First-principles data

r2SCAN+rVV10 run on GeSe in non-crystalline form, reaction Ge-Se + CH3OH → Ge-OCH3 + H-Se of one molecule with one Ge-Se bond, at one 2.42 Å bond picked as typical, with the attacked Ge bonded to 3 Se and 1 Ge, and the leaving Se to 2 Ge at an angle of 93° to the bond, at the transition state (remark: a learned potential made the glass; leaves out any barrier to the bond's final parting; a higher saddle may lie on the way) finished: q_Bader(attacked Ge) = 0.89 e, net Bader charge on the departing Se = -0.36 e, Bader effective charge of the O atom originating from the molecule = -1.20 e, Bader charge on the transferred H atom = 0.21 e
r2SCAN+rVV10 run on GeO2 in non-crystalline form, reaction Ge-O + HBr → Ge-Br + H-O of one molecule with one Ge-O bond, at one 1.74 Å bond picked for a low transition state, with the attacked Ge bonded to 4 O, and the leaving O to 2 Ge at an angle of 131° to the bond, before the molecule comes (remark: a learned potential made the glass) finished: q_Bader(attacked Ge) = 2.50 e, net Bader charge on the departing O = -1.26 e